compound  space group  theory  remark  ΔH_mix relative to Lu2C3N6 (R32) and In2C3N6 (R32) [meV/atom]
LuInC3N6  R3  DFT (LDA)  doubtful: it includes the strain energy of another functional's geometry  2.932